Within r²SCAN, tetragonal HfNb$_{3}$Zn (No. 99) is found to have a mean atomic volume of 18 Å³/atom.